Compound; Symmetry; System; Functional; Remark; Result
OH-terminated α-quartz SiO2(0001) (9.7 geminal silanols/nm²); -; "etch step (*O)SiF3 + HF(g) + HF(g) → *OH + HF(g) + SiF4(g) (HF breaking the last Si-O back bond, with a second HF as the proton's relay; once the site has reacted with 1 HF), periodic surface cell, 1.44 nm² in area"; r²SCAN+rVV10; "this method missed its lab check on barriers; a higher saddle may lie on the way; other bonds change too; the saddle covers only a later part of the step"; "activation barrier relative to the adsorbed state 0.81 eV; transition-state energy relative to the separated reactants -0.36 eV; overall barrier height with desorption, max(E_j − E_i) for state j after state i 0.96 eV"
gaseous Ir(chd); -; name: (1,3-cyclohexadiene)iridium; G0W0@ωB97X-D3(BJ)//ωB97X-D3(BJ); not checked against measurements; "binding energy of occupied level 7, counted from the highest, with levels of like energy grouped 9.4 eV; binding energy of occupied level 8, counted from the highest, with levels of like energy grouped 9.7 eV; binding energy of occupied level 9, counted from the highest, with levels of like energy grouped 10.1 eV; binding energy of occupied level 10, counted from the highest, with levels of like energy grouped 11.5 eV; binding energy of occupied level 11, counted from the highest, with levels of like energy grouped 12.3 eV; binding energy of occupied level 12, counted from the highest, with levels of like energy grouped 12.3 eV"
4H-SiC; -; B_{C}-Sc_{Si} associate, minimum-energy configuration at every charge state; DD-r²SCAN; not checked against measurements; "lowest principal value of the force dipole tensor at defect charge q = 0 (positive when it dilates the crystal) 11.7 eV; intermediate principal elastic dipole component, charge 0 (sign convention: positive = expansive) 17.9 eV; largest eigenvalue of the defect force-dipole tensor at charge 0 (positive when the defect expands the lattice) 22.0 eV"
molybdenum film growth reaction Mo(C6H6)2(g) + 10 O3(g) → Mo(s) + 12 CO2(g) + 6 H2O(g); -; -; CCSD(T) with measured sublimation enthalpies; -; enthalpy of reaction at 298 K -82.67 eV
Si-I; -; Au_{Si}-Sb_{Si} associate, charge -1, spin 1/2, about Cs symmetry, nucleus: Sb with 3 Si at 2.53 Å and 1 Au at 2.64 Å, part of the defect, 2.64 Å from the atom with the most spin; DFT-HSE06; -; "electric quadrupole coupling eQV_zz/h of the antimony-121 nucleus 274 MHz; quadrupole asymmetry parameter 0.00; Voronoi spin population of the atom 0.006 electrons; local s-channel spin population (PAW-sphere projection) -0.002 electrons; local p-channel spin population (PAW-sphere projection) -0.004 electrons; integrated d spin density inside the atomic PAW sphere 0.004 electrons"
Al3Ni2; P-3m1, No. 164; D5₁₃, tension along [0001] with the transverse and shear stresses relaxed to zero; DFT-PBEsol; the same calculation in r2SCAN missed its lab check; tensile σ_ideal (first true-stress peak) 22.7 GPa
Co; Fm-3m, No. 225; Ti_Co + C_i defect complex, 108-site supercell, pair separation 3.92 Å, 1 common host neighbor, C coordinated by 6 Co; DFT-r2SCAN; -; "V_rel(pair) − ΣV_rel(isolated defects) 0.2 Å3; maximum host-atom displacement 0.12 Å; Ti Bader charge 1.32 e; nearest Ti–Co separation 2.46 Å; off-center displacement of Ti 0.01 Å; C Bader charge -0.96 e"
interstitial O near the a-HfO2/a-InGa3Zn2O8 interface; -; 6.3 Å into the amorphous InGa3Zn2O8 from interface 1, bonded to 1 Ga + 1 O at charge +1, bonded to 1 Ga + 1 In + 2 Zn at charge -2, Fermi level at the VBM of amorphous InGa3Zn2O8, against O2 molecules; DFT-HSE06; "one site in one model; includes a wider rearrangement of the stack; the defect moves or rebonds away from this site; not converged with the cell's size; its depth differs with its charge; not checked against measurements"; defect formation energy in charge state -1 3.57 eV
amorphous As2Se3; -; reaction As-Se + NH3 → As-NH2 + H-Se of one molecule with one As-Se bond, at one 2.5 Å bond picked as typical, with the attacked As bonded to 3 Se, and the leaving Se to 2 As at an angle of 88° to the bond; r²SCAN+rVV10; "a learned potential made the glass; the attacked bond doesn't fully break"; "ZPE correction to the barrier measured from the separated reactants (free gas and empty glass) -0.07 eV; ΔZPE of reaction (vs. free molecule + bare glass) -0.04 eV"
substitutional B on the Ru site in amorphous Ru72B28; -; average over sites; RPBE on r²SCAN geometries; "not checked against measurements; a learned potential made the glass; some hops differ from the host atom's; only 2 sites gave a value; sites were chosen for an easy hop of the host's atom"; defect-pair binding energy with a neighbouring V_Ru (positive: attractive, negative: repulsive) 0.04 eV
hydroxylated rutile SnO2(110) with 4.7 terminal and 4.7 bridging OH per nm²; -; "surface O atom (bonded to H and Sn, and to Ti of the adsorbate; 0.1 Å above the adsorbate-free surface's top heavy atom) beside the adsorbed product of the step O-H* + TiCl4 → O-TiCl3* + HCl, surface coverage 0.78 nm⁻²"; r²SCAN ΔSCF on r²SCAN+rVV10 geometries; "its lab check passed, but had no case like this; the product may have lower forms"; "BE(O 1s) relative to E_vac of the surface prior to adsorption (single-line experimental calibration) 536.91 eV; O 1s core-level shift with respect to the substrate line 0.91 eV; ΔBE_initial(O 1s) vs. substrate peak -0.05 eV; final-state relaxation term in BE(O 1s) − BE(substrate O 1s) 0.96 eV"
bare monoclinic-phase HfO2 (001) substrate; -; "surface Hf atom (bonded to 4 O, and to C of the adsorbate; 0.9 Å below the adsorbate-free surface's top heavy atom) beside intact adsorbed SiMe3(NHSiMe3), surface coverage 0.95 nm⁻²"; r²SCAN ΔSCF on r²SCAN+rVV10 geometries; "its lab check passed, but had no case like this; the surface is metastable, as it has a lower form; its calibration, in a metal, may not carry over; at best metastable, as a reacted form is lower; a bond of the surface opens; less sure for a transition metal in a compound"; BE(Hf 4f7/2) relative to E_vac of the surface prior to adsorption (single-line experimental calibration) 22.36 eV
breaking of the Ga-P bond in a cluster model of GaP, Ga(OH)2(H2O)-PH2, on reaction with H3PO4 in the aqueous phase; -; with 1 additional explicit H₂O, etchant 1 mol/L, path beginning with the incoming ligand binding to the metal; LC-ωPBE-D3(BJ)/SMD//B3LYP-D4; "this method missed its lab check; includes the metal's uptake of water; the metal may hold too few waters"; "free energy of the pre-reaction complex with respect to the isolated reactants at 25 °C -32.3 kJ/mol; relative Gibbs energy of TS1 (Ga-O formation, 25 °C, separated reactants taken as zero) 3.9 kJ/mol; relative free energy ΔG of IM1 at 25 °C (bond still intact, new ligand other than water at the metal centre, separated reactants taken as zero) -39.7 kJ/mol; G_rel of the 2nd TS (2 H transfers, T = 25 °C, zero at isolated reactants) 7.1 kJ/mol; Gibbs free energy change at 25 °C from the separated reactants to the second intermediate, with the bond intact and a new non-water ligand on the metal center -39.9 kJ/mol; free energy of the product complex with respect to the isolated reactants at 25 °C -44.7 kJ/mol"
gaseous Y(NH2)(OiPr)2; -; name: amidodiisopropoxoyttrium; G0W0@ωB97X-D3(BJ)//ωB97X-D3(BJ); not checked against measurements; "binding energy of occupied level 7, counted from the highest, with levels of like energy grouped 13.7 eV; binding energy of occupied level 8, counted from the highest, with levels of like energy grouped 14.5 eV; binding energy of occupied level 9, counted from the highest, with levels of like energy grouped 14.9 eV; binding energy of occupied level 10, counted from the highest, with levels of like energy grouped 15.1 eV; binding energy of occupied level 11, counted from the highest, with levels of like energy grouped 15.8 eV; binding energy of occupied level 12, counted from the highest, with levels of like energy grouped 18.7 eV"
Pt(111)/wz-AlN(0001)/Pt(111) heterostructure under short-circuit conditions; -; 8 cation planes thick, fcc Pt strained to fit the film, abrupt single-domain model, with 1 N removed and 1 O added for each outermost cation at its top interface, polarized toward the top interface; LDA on r²SCAN+rVV10 geometries; "not checked against measurements; an electrode reconstructed"; through-thickness electric field in the film (positive along P, negative against it) -13.8 MV/cm
zinc-blende GaSb; F-43m, No. 216; Sn_{Sb} center, defects of charge -1 at 1 × 10²⁰ cm⁻³, no scattering by free electrons or holes; PBEsol (partly with r²SCAN force constants) + T-matrix and Boltzmann transport; "the same calculation in r2SCAN missed its lab check on dopants that give free carriers; the defect's scattering is probably a little low; the host's gap nearly or wholly closes in this functional"; "lattice thermal conductivity at 300 K with a boundary scattering length of 20 nm 3.82 W/(m K); lattice thermal conductivity at 300 K with a boundary scattering length of 100 nm 8.30 W/(m K); lattice thermal conductivity at 300 K with a boundary scattering length of 1000 nm 16.8 W/(m K)"